First-principles data

PBEsol predicts that trigonal W$_{2}$V$_{2}$Se$_{3}$Te$_{5}$ (P3m1) (no spin) (remark: doubtful) has a mean density of states in a window of roughly ±0.4 eV centred on E$_{F}$ of 0.502 states/eV per atom.
PBE predicts that orthorhombic Ba$_{2}$LaCu$_{2}$BiO$_{7}$ (Pmm2) (remark: doubtful) has a mean density of states in a window of roughly ±0.4 eV centred on E$_{F}$ of 0.228 states/eV per atom.